Simulation summary

formula	space group	case	functional	remark	longitudinal sound velocity v$_l$ (polycrystalline) [km/s]	v$_t$ (polycrystal) [km/s]	θ$_D$ from elastic constants [K]
CrMn$_2$Ir	No. 225	-	PET-OMat-S (machine-learned potential)	doubtful: the cell is unstable against strain in DFT	5.040	2.485	349.7
EuIn$_2$	No. 74	same cell size and shape as EuCd$_2$	PBEsol	-	3.549	2.075	234.4
Pb6SiSe8	F-43m	-	MACE-MPA-0 (machine-learned potential)	-	1.990	1.133	109.6
Sc2MnNi	P4/mmm	-	PBEsol	-	5.324	2.987	397.1
Cr8Co6PdPt	P2/m	-	r2SCAN	-	6.287	3.465	497.9
MnFe$_2$In$_3$	No. 123	-	r2SCAN	not the ground state; doubtful: it relaxed to a cell whose proportions differ from the given one's by over 8%	4.197	2.332	299.0
LaMnSbO$_6$	No. 149	-	PBEsol	-	6.233	3.143	445.3
ordered Mg$_{0.25}$Zn$_{0.75}$Se	No. 215	-	PET-OMAD-S (machine-learned potential)	-	4.300	2.218	258.9